Simulation summary

We ran r2SCAN on Ti3Hg2B4 [P-3m1] and found that its shear modulus is 75 GPa and its Young's modulus is 193 GPa.
When rhombohedral UB₆O₁₂ [R3̄, #148] is calculated with r2SCAN, the calculated least direct gap is 2.36 eV.
When orthorhombic copper scandium oxide (Cu₃ScO₆) [Cmmm, #65] is calculated with r2SCAN+U+rVV10, the volume is 10.1 Å³/atom.
When tetragonal magnesium indium aluminum telluride (Mg₅InAl₉Te₂₀) [I4̄, #82] is calculated with HSE06, the calculated band gap is 2.79 eV.
When orthorhombic PrC₁₆Br₂ [Imma, #74] is calculated with r2SCAN+rVV10, the shear modulus is 62 GPa and the Young's modulus is 149 GPa.
When monoclinic CsGe₂SiP₃ [C2/m, #12] is calculated with r2SCAN+rVV10, the formation energy is -0.29 eV/atom.
We ran r2SCAN+rVV10 on rhombohedral sodium indium selenide (NaInSe₂) [R3̄m, #166] and found that its density is 5.19 g/cm³, its energy above competing phases is -63 meV/atom and its cohesive energy is 3.31 eV/atom.
When tetragonal Re₂OsGeAs₆ [I4/mmm, #139] is calculated with r2SCAN+rVV10, the density is 10.73 g/cm³, the energy above competing phases is 149 meV/atom, the cohesive energy is 4.70 eV/atom and the states at Fermi level is 0.40 per eV per atom.
We ran r2SCAN on hexagonal rubidium hafnium nitride (RbHf₃N₄) [P6̄m2, #187] (remark: the magnetic order is undecided) and found that its largest atomic moment is 0.23 μB, its magnetisation is 0.09 T and its size of the spin polarisation at Fermi level is 53 %.
We ran r2SCAN on monoclinic copper cobalt vanadium oxide (CuCoVO₆) [P2₁, #4] and found that its volume is 9.3 Å³/atom.
When NaInTe2 [I-42d] (no spin) is calculated with r2SCAN+rVV10, the formation energy is -0.71 eV/atom.
We ran r2SCAN on the cubic W-Al compound WAl₁₂(310) surface [Im3̄, #204] (slab: large) and found that its adsorption energy of F by r2SCAN is -1.84 eV.
We ran r2SCAN on tetragonal ScTa₂₈Sb₄Se₄ [P4̄2m, #111] and found that its density is 13.39 g/cm³, its energy above competing phases is 102 meV/atom, its cohesive energy is 6.92 eV/atom and its states at Fermi level is 0.62 per eV per atom.
When a substitutional P impurity at the S site in triclinic Li₂Ba₃Cu₂MgGe₂SiS₁₂ [P1, #1] is calculated with r2SCAN, against HSE06's band edges, the defect's donor level, below the conduction-band bottom is 2.84 eV, the defect's acceptor level, above the valence-band top is 1.18 eV, the defect's deepest level, from the nearer band edge is 1.18 eV and the defect's classical barrier to capture is 2.30 eV.
We ran r2SCAN on hexagonal Hf₂Zr₂NbC₄N [P6₃/mmc, #194] and found that its shear modulus is 186 GPa and its Young's modulus is 449 GPa.
When orthorhombic Rb₂CuVTe₂Se₂ [Fdd2, #43] is calculated with r2SCAN+rVV10, the formation energy is -0.88 eV/atom.